Computed values

At the r²SCAN+rVV10 level, a single Sb adatom on bare Si(100), with buckled dimers (p(2×2)) (remark: the adatom is metastable, as it's lower once it enters or rearranges the surface) shows a nearest Si neighbor distance at the minimum-energy binding site of 2.57 Å, a vertical distance above the outermost atom of the clean surface, at the minimum-energy site of 1.91 Å, a Bader charge at the most stable site of 0.05 e and a magnitude of the adatom's Hirshfeld magnetic moment (spin only) at the lowest-energy site of 0.78 μ_B.